Simulation summary

hydroxylated ($\bar{1}$11) surface of monoclinic HfO$_{2}$ with 2.3 terminal and 2.3 bridging OH groups per nm², V atom (in Cl2OV; bonded to O and 2 Cl, and to 2 O of the surface) of the adsorbed product of the step O-H* + VOCl3 → O-VOCl2* + HCl, coverage = 0.76/nm2 by HSE06 ΔSCF on r2SCAN+rVV10 geometries (remark: its lab check passed, but had no case like this; its calibration, in a metal, may not carry over; the product may have lower forms; less sure, as electrons probably drifted into a level that the hole pulls down; less sure for a transition metal in a compound) => V 2p3/2 binding energy (referenced to the vacuum level of the adsorbate-free surface, calibrated to one measured line) 522.54 eV